compound & symmetry & method & result \\
\hline
intermetallic MgAuAl & #63 & r²SCAN & density of states within about 0.2 eV of the Fermi energy 0.273 states/eV per atom; free-carrier plasma energy averaged over all directions 6.247 eV; (ρλ)_avg over directions 12.43 10⁻¹⁶ Ω m² \\
strontium titanium antimonide (SrTiSb) & #139 & r2SCAN+SOC & density of states within about 0.2 eV of the Fermi energy 0.958 states/eV per atom \\